InGaZnO4 with an amorphous structure, Ga atom (bonded to 5 O; to 4 O without the defect; 2.64 Å from the defect) at interstitial H (charge -1; as a hydroxyl; nearest metals In at 2.4 Å, Zn at 2.5 Å, Ga at 2.6 Å, Zn at 2.9 Å and In at 3.0 Å)
functional: LAK on r2SCAN geometries
remark: such values missed their lab check; a learned potential made the glass; the structure isn't a minimum in HSE06; it may ionize in a larger cell; metals trap two of the electrons, and in HSE06 such forms are almost never as stable as charge +1
quadrupole coupling C_Q of ⁷¹Ga: -16.5 MHz